First-principles data

Within r²SCAN+rVV10, C4H14Al2N2O10P2 (P21/c) is found to have a distance to the convex hull of 71 meV atom⁻¹, a cohesive energy (E_coh) of 4.72 eV/atom and a ρ of 2.17 g cm⁻³. Within r2SCAN, ScPtSi2 (Pnma) is found to have a maximum ρλ over the transport axes of 45.2 ×10⁻¹⁶ Ω m². LaRh3Cu2 (P6/mmm) was studied in r2SCAN, where its principal EFG component V_zz at the Cu site equals -4.05 ×10²¹ V/m², its asymmetry parameter of the electric field gradient at Cu equals 0.00, its Cu quadrupolar coupling constant C_Q (absolute value) equals 21.6 MHz and its highest-frequency Cu NQR line equals 10.8 MHz. Within r2SCAN, ScCuGe (P-62m) is found to have a Cu quadrupolar coupling constant C_Q (absolute value) of 2.47 MHz and a highest-frequency Cu NQR line of 1.25 MHz.